{"formula": "NaCuSe", "sg": "P6̄m2", "xc": "SevenNet-l3i5 (machine-learned potential)", "bulk modulus B [GPa]": 41}
{"formula": "Zn₄Hf₃SnO₁₂", "sg": "P1̄", "xc": "GGA-PBEsol", "bulk modulus B [GPa]": 187}
{"formula": "YScS₂", "sg": "P4/mmm", "xc": "PET-OMAD-S (machine-learned potential)", "bulk modulus B [GPa]": 99}
{"formula": "Ca₂Zn₂SeTe₃", "sg": "Cm", "xc": "GGA-PBEsol", "bulk modulus B [GPa]": 36}
{"formula": "CaCuAsN", "sg": "P4/nmm", "xc": "GGA-PBEsol", "bulk modulus B [GPa]": 94}
{"formula": "BaAs₂B₂O₇", "sg": "R32", "xc": "r²SCAN", "bulk modulus B [GPa]": 95}
{"formula": "BaAuZn₂Ga", "sg": "Imm2", "xc": "MACE-MPA-0 (machine-learned potential)", "bulk modulus B [GPa]": 41}
{"formula": "MoW₃O₁₂", "sg": "P1", "xc": "PET-OMat-S (machine-learned potential)", "bulk modulus B [GPa]": 41}
{"formula": "LiTeF6", "sg": "Fm-3m", "xc": "GGA-PBEsol", "bulk modulus B [GPa]": 29}
{"formula": "Pt₃TeSOSe₃", "sg": "Cm", "xc": "rVV10", "bulk modulus B [GPa]": 47}
{"formula": "ZnScGaSe₃Te", "sg": "P1", "xc": "SevenNet-l3i5 (machine-learned potential)", "bulk modulus B [GPa]": 26}
{"formula": "BeZnS₂", "sg": "Pmn2₁", "xc": "PET-OMAD-S (machine-learned potential)", "bulk modulus B [GPa]": 83}